According to r2SCAN, P-segregated Ru(0001)/TiN(001) coincidence interface (lowest-energy site, one solute atom per 1.01 nm², 16:11 surface unit cell match, twist angle 4.3°, TiN strain 3.1% and -0.2%) (remark: an idealized interface, with no sites tried inside the TiN) has a nearest Ru neighbour distance from the P solute of 2.35 Å, a nearest Ti neighbour distance from the P solute of 2.58 Å, a Bader partial charge of the P impurity atom of -0.51 e and a phosphorus solute atomic volume from Voronoi analysis of 12.8 Å³.